| formula | functional | minimum adsorbate–surface O–Ni distance [angstrom] | minimum adsorbate–surface C–Ni distance [angstrom] | r(O–C) within the adsorbate [angstrom] | longest C-C bond length in the adsorbate [angstrom] |
|---|---|---|---|---|---|
| cyclo-CH(O)CHCHCHCH adsorbed on Ni(111) | rev-vdW-DF2 | 1.92 | 1.99 | 1.44 | 1.53 |